DFT results

cubic AlN8Ti7 in Fm-3m, no. 225, titanium 2p core state, reference: titanium, in space group 194 by DFT (r2SCAN) -> binding energy from the Fermi level 454.71 eV, binding energy shift 0.91 eV, initial state part of the shift 1.02 eV, screening part of the shift -0.11 eV
tetragonal AsMnV in P4/nmm, no. 129, vanadium 2p core state, reference: vanadium, in space group 229 by DFT (r2SCAN) -> binding energy from the Fermi level 512.68 eV, binding energy shift 0.58 eV, initial state part of the shift 0.62 eV, screening part of the shift -0.03 eV
Ti2SbP in P63/mmc, Ti 2p core level, reference: titanium, in space group 194 by DFT (r2SCAN) -> binding energy from the Fermi level 454.14 eV, binding energy shift 0.34 eV, initial state part of the shift 0.42 eV, screening part of the shift -0.07 eV
rhombohedral PtTe in R-3m, no. 166, tellurium 3d core state, reference: NiTe2, in space group 164 by DFT (r2SCAN) -> binding energy from the Fermi level 572.80 eV, binding energy shift 0.18 eV, initial state part of the shift 0.11 eV, screening part of the shift 0.07 eV